Simulation summary

Q: What does DFT (LDA) give for tetragonal Al₂CuRu in P4/mmm, tetragonal?
A: The density of states within about 0.4 eV of the Fermi level is 0.384 states/eV per atom.

Task: estimate the PW91 result for tetragonal GaAlNi₁₂Si₂ in I4/mmm, tetragonal (remark: doubtful).
Answer: density of states within about 0.4 eV of the Fermi level 0.708 states/eV per atom